| formula | system | functional | remark | result |
|---|---|---|---|---|
| otherwise bare Si$_{0.5}$Ge$_{0.5}$(001)-2×1 surface, biaxially strained by −2.0% to match the in-plane lattice of Si | reaction H* + H* → H2(g) (recombinative desorption) at the two atoms of one dimer (Si-H and Si-H), 2.36 nm² cell | transition-state theory on r²SCAN+rVV10 | this method missed its lab check on barriers; one random arrangement of the alloy | log10 of the rate constant of crossing the barrier in s⁻¹ (400 °C) -4.4; log10 of the rate constant of crossing the barrier in s⁻¹ (600 °C) -0.3; log10 of the rate constant of crossing the barrier in s⁻¹ (800 °C) 2.3; log10 of the rate constant of crossing the barrier in s⁻¹ (1000 °C) 4.1 |
| Rh(111) with its terrace covered by 4.0 F per nm² | etch step *RhF + *F → RhF2(g) (the Rh is an adatom, and takes F from the terrace), 0.99 nm² cell | transition-state theory on rev-vdW-DF2//r²SCAN+rVV10 | not checked against measurements; its electronic state is in doubt; r2SCAN+rVV10's magnetism here may be an artefact; the products lie above the transition state; the saddle may be that of another motion | log10 of the rate constant of crossing the barrier in s⁻¹ (25 °C) 9.3; log10 of the rate constant of crossing the barrier in s⁻¹ (250 °C) 10.7; log10 of the rate constant of crossing the barrier in s⁻¹ (600 °C) 11.4 |
| α-cristobalite SiO$_2$(101) with 4.9 Q3 silanols (single Si-OH) per nm² | reaction O-GaEt2* → O-GaHEt* + CH2=CH2 (β-hydride elimination; following O-H* + GaEt3 → O-GaEt2* + C2H6; the grafted Ga is bonded to one O and one OH of the surface), 1.63 nm² cell | transition-state theory on ωB97M-V//r²SCAN+rVV10 with a CCSD(T) cluster correction | not checked against measurements | log10 of the rate constant of crossing the barrier in s⁻¹ (100 °C) -14.9; log10 of the rate constant of crossing the barrier in s⁻¹ (200 °C) -9.0; log10 of the rate constant of crossing the barrier in s⁻¹ (300 °C) -5.1; log10 of the rate constant of crossing the barrier in s⁻¹ (400 °C) -2.3 |
| clean Si0.5Ge0.5(001)-2×1, strained to the lattice of Si (−2.0%) | reaction B (adatom) + Si (top layer) → B (top layer) + Si (adatom) (an adatom's exchange into the top layer), 2.36 nm² cell | transition-state theory on r²SCAN+rVV10 | not checked against measurements; one random arrangement of the alloy | log10 of the rate constant of crossing the barrier in s⁻¹ (400 °C) 6.5; log10 of the rate constant of crossing the barrier in s⁻¹ (600 °C) 8.1; log10 of the rate constant of crossing the barrier in s⁻¹ (800 °C) 9.1; log10 of the rate constant of crossing the barrier in s⁻¹ (1000 °C) 9.7 |
| Mo(110) clean surface | reaction HfCl4 → HfCl3* + Cl* (dissociative adsorption), 1.12 nm² cell | transition-state theory on RPBE//r²SCAN+rVV10 | r2SCAN+rVV10 missed its lab check on barriers | log10 of the rate constant of crossing the barrier in s⁻¹ (from the adsorbed state, 100 °C) 11.3; log10 of the rate constant of crossing the barrier in s⁻¹ (from the adsorbed state, 200 °C) 11.5; log10 of the rate constant of crossing the barrier in s⁻¹ (from the adsorbed state, 300 °C) 11.6; log10 of the rate constant of crossing the barrier in s⁻¹ (from the adsorbed state, 400 °C) 11.7 |
| clean Si(001)-2x1 with its in-plane lattice constant changed by −3.0% | reaction Al (second layer) + Si (top layer) → Al (top layer) + Si (second layer) (direct exchange between the top two layers; the two bonded atoms swap places directly, with no adatom or vacancy to help), 2.22 nm² cell | transition-state theory on rev-vdW-DF2//r²SCAN+rVV10 | not checked against measurements; its electronic state is in doubt; the reference surface relaxed to a lower form | log10 of the rate constant of crossing the barrier in s⁻¹ (400 °C) 7.0; log10 of the rate constant of crossing the barrier in s⁻¹ (600 °C) 8.5; log10 of the rate constant of crossing the barrier in s⁻¹ (800 °C) 9.5; log10 of the rate constant of crossing the barrier in s⁻¹ (1000 °C) 10.1 |
| uncovered amorphous HfO$_2$ surface | ligand transfer O* + COF2 → O-COF* + F*, which hands F to a top Hf atom (originally bonded to 5 O), 1.19 nm² cell | transition-state theory on ωB97M-V//r²SCAN+rVV10 | not checked against measurements; one patch of a glass that a learned potential made | log10 of the rate constant of crossing the barrier in s⁻¹ (from the adsorbed state, 150 °C) 11.7; log10 of the rate constant of crossing the barrier in s⁻¹ (from the adsorbed state, 250 °C) 11.8; log10 of the rate constant of crossing the barrier in s⁻¹ (from the adsorbed state, 350 °C) 11.9 |
| Si(111), with one H on each top Si atom | reaction Si-H* + ZrCl4 → Si-ZrCl3* + HCl (ligand exchange on a hydrogen-ended surface), 1.15 nm² cell | transition-state theory on r²SCAN+rVV10 | not checked against measurements | log10 of the rate constant of crossing the barrier in s⁻¹ (from the adsorbed state, 300 °C) -4.5; log10 of the rate constant of crossing the barrier in s⁻¹ (from the adsorbed state, 400 °C) -2.0 |
| In$_2$O$_3$ (bixbyite), (111) surface, no adsorbates | ligand transfer O* + NbCl5 → O-NbCl4* + Cl*, which hands Cl to a top In atom (originally bonded to 5 O), 1.78 nm² cell | transition-state theory on r²SCAN+rVV10 | not checked against measurements; a higher saddle may lie on the way | log10 of the rate constant of crossing the barrier in s⁻¹ (from the adsorbed state, 150 °C) 0.2; log10 of the rate constant of crossing the barrier in s⁻¹ (from the adsorbed state, 250 °C) 2.4; log10 of the rate constant of crossing the barrier in s⁻¹ (from the adsorbed state, 350 °C) 3.9 |
| Ir(111) clean surface | reaction AlHMe2 → AlMe2* + H* (dissociative adsorption), 1.02 nm² cell | transition-state theory on r²SCAN+rVV10 | this method missed its lab check on barriers; a higher saddle may lie on the way; the saddle covers only a later part of the step; the saddle may be that of another motion | log10 of the rate constant of crossing the barrier in s⁻¹ (from the start of the path, 100 °C) 11.5; log10 of the rate constant of crossing the barrier in s⁻¹ (from the start of the path, 200 °C) 11.8; log10 of the rate constant of crossing the barrier in s⁻¹ (from the start of the path, 300 °C) 12.0; log10 of the rate constant of crossing the barrier in s⁻¹ (from the start of the path, 400 °C) 12.1 |
| Ta(110) with its terrace covered by 0.8 Cl per nm² | etch step *TaCl3 + *Cl → TaCl4(g) (the Ta is an adatom, and takes Cl from the terrace), 1.23 nm² cell | transition-state theory on rev-vdW-DF2//r²SCAN+rVV10 | not checked against measurements; a higher saddle may lie on the way; its electronic state is in doubt; the products lie above the transition state | log10 of the rate constant of crossing the barrier in s⁻¹ (25 °C) 0.3; log10 of the rate constant of crossing the barrier in s⁻¹ (250 °C) 5.7; log10 of the rate constant of crossing the barrier in s⁻¹ (600 °C) 8.6 |
| AlN(10$\bar{1}$0) surface terminated by one NH$_2$ per top-layer Al and one H per top-layer N | reaction N-H* + N-AlMeCl* → (N)2AlCl* + CH4 (later ligand exchange; following N-H* + AlMe2Cl → N-AlMeCl* + CH4; the grafted Al is bonded to one N and one NH2 of the surface), 0.93 nm² cell | transition-state theory on RPBE//r²SCAN+rVV10 | r2SCAN+rVV10 missed its lab check on barriers; may be largely strain | log10 of the rate constant of crossing the barrier in s⁻¹ (100 °C) -6.0; log10 of the rate constant of crossing the barrier in s⁻¹ (200 °C) -2.0; log10 of the rate constant of crossing the barrier in s⁻¹ (300 °C) 0.6; log10 of the rate constant of crossing the barrier in s⁻¹ (400 °C) 2.4 |
| H-covered GaN(0001), with one Al atom in the nearest like top site that isn't bonded to the site | reaction H* + H* → H2(g) (recombinative desorption) at two neighbouring top atoms (Ga-H and Ga-H), H on three top atoms in four, 1.05 nm² cell | transition-state theory on HSE06-D3(BJ)//r²SCAN+rVV10 | r2SCAN+rVV10 missed its lab check on barriers | log10 of the rate constant of crossing the barrier in s⁻¹ (700 °C) 0.8; log10 of the rate constant of crossing the barrier in s⁻¹ (900 °C) 3.2; log10 of the rate constant of crossing the barrier in s⁻¹ (1100 °C) 4.9 |
| otherwise clean (001) surface of GaAs in the β2(2×4) structure | reaction PH2* → PH* + H* (decomposition of an adsorbed fragment; the group's H moves to a surface As atom that is three or more bonds from its site, and its P atom bonds to a surface Ga atom that is two bonds from its site) at a threefold atom at the trench's edge and the dimer atom that it bears (Ga-PH2 and As-H), 2.55 nm² cell | transition-state theory on ωB97M-V//r²SCAN+rVV10 | r2SCAN+rVV10 missed its lab check on barriers | log10 of the rate constant of crossing the barrier in s⁻¹ (400 °C) 2.1; log10 of the rate constant of crossing the barrier in s⁻¹ (550 °C) 3.8; log10 of the rate constant of crossing the barrier in s⁻¹ (700 °C) 5.0 |
| β-phase Si$_3$N$_4$ (0001) surface functionalized with NH$_2$ at 6.0 groups/nm² and NH at 6.0 groups/nm² | etch step (*N)2(*NH)Si(OCH3) + HF(g) + H2O(g) → (*N)2(*NH)SiF + CH3OH(g) + H2O(g) (HF replacing OCH3, with H2O as the proton's relay), 1.50 nm² cell | transition-state theory on HSE06-D3(BJ)//r²SCAN+rVV10 with a ωB97M-V cluster correction | r2SCAN+rVV10 missed its lab check on barriers; a lower path may exist | log10 of the rate constant of crossing the barrier in s⁻¹ (from the adsorbed state, 25 °C) -17.7; log10 of the rate constant of crossing the barrier in s⁻¹ (from the adsorbed state, 250 °C) -5.1; log10 of the rate constant of crossing the barrier in s⁻¹ (from the adsorbed state, 600 °C) 1.6 |
| otherwise H-covered In0.25Ga0.75N(0001) | reaction CH3* + H* → CH4(g) (recombinative desorption) at two neighbouring top atoms (Ga-CH3 and Ga-H), H on three top atoms in four, 1.11 nm² cell | transition-state theory on RPBE//r²SCAN+rVV10 | r2SCAN+rVV10 missed its lab check on barriers; one random arrangement of the alloy | log10 of the rate constant of crossing the barrier in s⁻¹ (700 °C) 1.7; log10 of the rate constant of crossing the barrier in s⁻¹ (900 °C) 3.7; log10 of the rate constant of crossing the barrier in s⁻¹ (1100 °C) 5.1 |
| clean germanium-terminated silicon (001) surface, 2×1 | reaction P (adatom) + Ge (top layer) → P (top layer) + Ge (adatom) (an adatom's exchange into the top layer), 2.36 nm² cell | transition-state theory on rev-vdW-DF2//r²SCAN+rVV10 | not checked against measurements | log10 of the rate constant of crossing the barrier in s⁻¹ (400 °C) 8.9; log10 of the rate constant of crossing the barrier in s⁻¹ (600 °C) 9.8; log10 of the rate constant of crossing the barrier in s⁻¹ (800 °C) 10.4; log10 of the rate constant of crossing the barrier in s⁻¹ (1000 °C) 10.8 |
| otherwise H-covered 4H-SiC(0001) with bilayer steps | reaction PH2* → PH* + H* (decomposition of an adsorbed fragment; the group's H moves to a surface C atom that is two bonds from its site) at two neighbouring atoms of a step's edge (C-PH2 and bare C), 2.62 nm² cell | transition-state theory on HSE06-D3(BJ)//r²SCAN+rVV10 | r2SCAN+rVV10 missed its lab check on barriers | log10 of the rate constant of crossing the barrier in s⁻¹ (from the start of the path, 1100 °C) 11.2; log10 of the rate constant of crossing the barrier in s⁻¹ (from the start of the path, 1350 °C) 11.5; log10 of the rate constant of crossing the barrier in s⁻¹ (from the start of the path, 1600 °C) 11.7 |
| fluorinated β-Ga$_2$O$_3$(010), θ(F) = 11.6 nm⁻² | ligand transfer F* + GaCl3 → Cl* + GaFCl2, which hands Cl to a top Ga atom (originally bonded to 3 F and 2 O), 1.37 nm² cell | transition-state theory on HSE06-D3(BJ)//r²SCAN+rVV10 | r2SCAN+rVV10 missed its lab check on barriers; a higher saddle may lie on the way; a lower path may exist; the products lie above the transition state; the surface is metastable, as it has a lower form | log10 of the rate constant of crossing the barrier in s⁻¹ (from the adsorbed state, 150 °C) 3.6; log10 of the rate constant of crossing the barrier in s⁻¹ (from the adsorbed state, 250 °C) 5.4; log10 of the rate constant of crossing the barrier in s⁻¹ (from the adsorbed state, 350 °C) 6.7 |
| otherwise hydrogen-covered germanium (110) surface | reaction SiH2Cl* → SiH* + HCl(g) (elimination from an adsorbed fragment; the group's Cl leaves with one of its own H atoms) at two bonded surface atoms (Ge-SiH2Cl and Ge-H), 1.36 nm² cell | transition-state theory on HSE06-D3(BJ)//r²SCAN+rVV10 | not checked against measurements; the products lie above the transition state | log10 of the rate constant of crossing the barrier in s⁻¹ (300 °C) -9.9; log10 of the rate constant of crossing the barrier in s⁻¹ (400 °C) -6.5; log10 of the rate constant of crossing the barrier in s⁻¹ (500 °C) -3.9 |
| W(110) with its terrace covered by 0.9 Cl per nm² | etch step *WCl + *Cl → WCl2(g) (the W is an adatom, and takes Cl from the terrace), 1.13 nm² cell | transition-state theory on r²SCAN+rVV10 | not checked against measurements; a higher saddle may lie on the way; the products lie above the transition state | log10 of the rate constant of crossing the barrier in s⁻¹ (25 °C) -0.4; log10 of the rate constant of crossing the barrier in s⁻¹ (250 °C) 5.2; log10 of the rate constant of crossing the barrier in s⁻¹ (600 °C) 8.1 |
| clean Ge(001)-2×1 | reaction C (second layer) + Ge (top layer) → C (top layer) + Ge (second layer) (direct exchange between the top two layers; the two bonded atoms swap places directly, with no adatom or vacancy to help), 2.56 nm² cell | transition-state theory on r²SCAN+rVV10 | not checked against measurements | log10 of the rate constant of crossing the barrier in s⁻¹ (300 °C) -3.4; log10 of the rate constant of crossing the barrier in s⁻¹ (400 °C) -0.9; log10 of the rate constant of crossing the barrier in s⁻¹ (500 °C) 0.9 |